Calculated properties

formula & space group & method & result \\
\hline
Ca2Zn3 & Cmcm & r²SCAN & elastic constant C44 19.7 GPa; elastic constant C55 28.2 GPa; elastic constant C66 23.3 GPa \\
CaY2Rh2 & P4/mbm & r²SCAN & electronic DOS at the Fermi energy 0.57 per eV per atom \\
Sc2PdGa2 & C2/m & r²SCAN & atomic volume 18.6 Å³ per atom \\
HgFeBr4 & P-42c & r²SCAN+U+rVV10 & ΔE_hull 67 meV atom⁻¹; density ρ 5.06 g cm⁻³; formation energy E_f calculated with spin–orbit coupling (SOC) -0.622 eV per atom \\
TlGaTeO6 & P-31c & r²SCAN & electron density-of-states effective mass 0.19 m_e; effective density of states at the conduction band edge at room temperature 2.1e+18 per cm³; energy separation to the next conduction band 2.54 eV; effective mass (holes) 6.2 m_e; hole density-of-states effective mass 19 m_e; VB effective density of states at room temperature 2.1e+21 per cm³ \\
Ti3Ni2Au3 & P-62m & r²SCAN & ħω_p (intraband, unscreened) 3.10 eV; lowest of the three principal unscreened plasma energies 1.92 eV; energy of the lowest-lying plasmon 11.32 eV; solar absorptivity of the opaque material 42 %; fraction of daylight transmitted by a 10-nm-thick film 18 %; hyperbolic window width 0.00 eV \\
Sc2OsPt & Fm-3m & r²SCAN & real relative permittivity (n² − k²) at 633 nm -7.4; imaginary relative permittivity (2nk) at 633 nm 11 \\
AgNiS2 & R-3m & r²SCAN & formation enthalpy -0.30 eV per atom \\